| formula | system | functional | remark | s contribution to the local spin moment in the PAW sphere [electrons] |
|---|---|---|---|---|
| underdense amorphous InGaZnO4 of density 5.24 g/cm³ | H atom (neighbours Zn at 1.64 Å (which has 3 O); nearest O at 2.53 and 2.71 Å) with the most spin in its sphere at an O vacancy holding two H (charge +1; as two H on metals; the missing O was bonded to 2 Ga and 2 Zn; nearest metals Ga at 1.8 Å, Zn at 2.1 Å, Ga at 2.7 Å, Zn at 3.0 Å and Zn at 3.6 Å) | r²SCAN | a learned potential made the glass; the structure isn't a minimum in HSE06; this form is never the stable one in HSE06 | 0.212 |